DFT results

r2SCAN+SOC run on C18H15Cl2N3O2 (space group P-1) finished: valence-band spin splitting Δv = 0.00 meV, spin-splitting parameter α of the valence band = 0.00 eV Å, CB spin splitting = 0.00 meV, spin-splitting parameter α of the conduction band = 0.00 eV Å